* LiAl3As2Se2 in P-4m2: PBEsol hole eff. mass (directional harmonic avg.) 0.402 m₀, polycrystalline shear modulus in the Voigt-Reuss-Hill approximation 24.94 GPa, Hill-averaged Young's modulus 64.46 GPa, elastic stiffness constant C11 107.8 GPa, elastic stiffness constant C12 19.85 GPa
* InSe in Pnnm: LDA (remark: doubtful: it relaxed to a cell whose proportions differ from the given one's by over 8%) average volume per atom 24.8 A^3/atom